Q: What does rev-vdW-DF2 give for cyclo[C(CH₂)CHCHCHCHCH]* on Mo(110)?
A: The nearest-neighbour C_ads–Mo_surf distance is 2.16 Å and the longest C–C bond in the adsorbed species is 1.47 Å.

Q: What does a collision-limit estimate on r²SCAN-D4//PBE0-D3(BJ) give for the gas-phase reaction Pd(mmp)2 → Pd(mmp) + mmp (mmp: 1-methoxy-2-methyl-2-propoxo) (remark: not checked against measurements)?
A: The upper-limit estimate of log10(k∞ / s⁻¹) at T = 200 °C is -13.0, the upper-limit estimate of log10(k∞ / s⁻¹) at T = 300 °C is -6.8 and the upper-limit estimate of log10(k∞ / s⁻¹) at T = 400 °C is -2.5.

Task: estimate the rev-vdW-DF2 result for the band of the O-H stretch of weakly hydrogen-bonded OH bonded to Si (the higher in wavenumber of 2 such; 2 modes per cell) at the reacting site after the step O-H* + HfBr4 → O-HfBr3* + HBr on hydroxylated α-cristobalite SiO₂(101) (single silanols, 4.9 OH/nm²) (1.6 nm² cell) (remark: not checked against measurements; the product may have lower forms).
Answer: integrated IR absorption intensity per cell, polarised along the surface normal 95 km/mol

Q: What does HISS give for Ir at the Hf position in monoclinic HfO₂ (net spin 1 μB at charge -4 and 0 μB at charge -5, in a metastable form at charge -4) (remark: it has rearranged away from the named sites; one charge is never the lowest (negative U); an unsure charge correction; such barriers missed their lab check, and real ones can be far lower)?
A: The classical electron capture barrier at charge -4 from the configuration coordinate diagram is 0.01 eV and the Marcus barrier for electron capture in charge state -4 is 0.00 eV.

Q: What does DFT-r2SCAN give for the 90 O atoms in amorphous In-Ga-Zn oxide (In:Ga:Zn = 1:1:2) (defect-free, quenched sample 5) (remark: not checked against measurements; a learned potential made the glass)?
A: The width (standard deviation) of the distribution of initial-state 1s shifts over oxygen atoms is 0.36 eV, the most negative O 1s core-level binding-energy shift from the average (initial-state approximation) is -0.75 eV and the highest initial-state O 1s core-level shift (CLS) with respect to the atoms' mean binding energy is 0.72 eV.

Task: estimate the HSE06 on r²SCAN geometries result for an H atom (neighbours In at 2.21 Å (which has 5 O); nearest O at 2.60 and 2.63 Å; H at 0.843 Å) at an O vacancy holding two H (charge +1; as H2; the missing O was bonded to 3 Ga; nearest metals Ga at 1.8 Å, Ga at 2.2 Å, Ga at 2.3 Å, Ga at 3.3 Å and In at 3.4 Å) in amorphous In-Ga-O with In:Ga = 1:1 (remark: not checked against measurements; a learned potential made the glass; it may ionize in a larger cell; this form is never the stable one in HSE06).
Answer: A_iso(¹H) 181 MHz, smallest-magnitude principal value of the ¹H hyperfine tensor 173 MHz, ¹H hyperfine coupling tensor principal component (intermediate in magnitude) 174 MHz and largest-magnitude eigenvalue of the ¹H hyperfine matrix 196 MHz

Q: What does PBE0-D3(BJ)/SMD//B3LYP-D4 give for the aqueous HF + Zr(OH)₃(OSi(OH)₃) reaction that gives SiF(OH)₃ + Zr(OH)₄ (undissociated molecules at 1 mol/L in pure water, no explicit solvent) (remark: checked against only a few measurements; the continuum hydrates HF too weakly)?
A: The reaction Gibbs energy ΔrG at 25 °C is -19.5 kJ mol⁻¹.

Task: estimate the r²SCAN with HSE06 band edges result for H at the O position in beta-Ga₂O₃ (on the 4i site with 3 Ga neighbours at a mean 1.87 Å) (remark: a charge may not be stable; the host's gap may be too narrow; the carriers probably lie mostly on the host's atoms; this method missed its lab check).
Answer: ε(+/-) − Ev 4.14 eV and Ec − ε(+/-) 0.06 eV